Hf5P4 in I4/m | BEEF-vdW | V/N: 21.0 A^3/atom
vacancy-ordered double perovskite Rb2SeBr6 in Fm-3m, +2.4% uniaxial strain along [111], other dimensions held | DFT-LDA (remark: doubtful) | harmonic average of the effective mass of holes over crystal directions: 1.217 m₀